Calculated properties

1. PdCu$_2$Al$_3$ (space group P4/mmm, #123), +0.8% biaxial strain in the (001) plane: LDA calculated E$_g$ 0.00 eV